{"compound": "HfCp2Me2 adsorbed on bare Ru(0001)", "system": "non-dissociative adsorption, θ = 0.99 nm⁻²", "method": "r2SCAN+rVV10", "remark": "partly dissociated, with a bond stretched by over 18%", "min. d(Hf–Ru), adsorbate Hf to surface Ru [Å]": 2.60, "min. d(H–Ru), adsorbate H to surface Ru [Å]": 1.85, "maximum adsorption-induced Hf–C bond length change [Å]": 1.382, "maximum adsorption-induced C–H bond length change [Å]": 0.092, "maximum adsorption-induced C–C bond length change [Å]": 0.047}